Computed values

r2SCAN predicts that InAlSbAs (Pmm2, No. 25) has a density ρ of 4.890 g/cc, a nearest-neighbor distance averaged over all atoms of 2.590 Å, an a-axis lattice constant of 4.305 Å, a unit-cell edge length b of 4.352 Å, a c-axis length of 6.135 Å and an avg. NN distance at the Sb site (4 neighbors) of 2.720 Å.
PBE+D3(BJ) predicts that Re2SSe3 (P-3m1, No. 164) has a density ρ of 9.665 g/cc, a nearest-neighbor distance averaged over all atoms of 2.485 Å, an a-axis lattice constant of 3.171 Å, a c-axis length of 25.30 Å and an avg. NN distance at the Re site (6 neighbors) of 2.504 Å.